According to r2SCAN meta-GGA, Co5CuAl4 (space group P4/mmm, #123) (pressure: 5 GPa) has a net magnetization of 0.15 μB per atom.